Simulation summary

C$_4$Co [P$\bar{3}$m1] / r2SCAN+rVV10 / cell volume per atom: 9.0 A^3/atom
Sb$_2$Sr$_4$Te [I$\bar{4}$2d] / G₀W₀@r2SCAN (with r2SCAN's spin-orbit coupling added) / calculated minimum direct band gap (G0W0+SOC): 2.26 eV / calculated ΔE$_g$ (direct minus fundamental, SOC-corrected G0W0): 0.05 eV
C$_3$N$_5$Y [Pbca] / r2SCAN+rVV10 / formation energy per atom: -0.60 eV atom⁻¹
B$_2$CrTaV [I4/m] / r2SCAN / bulk modulus: 271 GPa
HfNi$_2$O$_5$ [Cmcm] / r2SCAN+U / largest atom-resolved magnetic moment: 1.20 Bohr magnetons / magnetization: 0.25 T / absolute value of the spin polarization at E$_F$: 100 % / energy advantage of parallel spin alignment over the best alternative arrangement: 21 meV per magnetic atom
FeIrTi$_2$ [P4/mmm] / r2SCAN / shear modulus G: 96 GPa / modulus of elasticity: 247 GPa
W3Mo3Co4Be2C2 [F-43m] / PBEsol / cell volume per atom: 11.3 A^3/atom
SrCoN [I4/mmm] / r2SCAN / cell volume per atom: 18.1 A^3/atom